Computed values

Crystal  Space group  Method  Li2CdPd–Li2CdSn mixing energy (Fm-3m endmembers as reference) [meV/atom]
Li8Cd4Sn3Pd  Pm-3m  MACE-MPA-0 (machine-learned potential)  5.000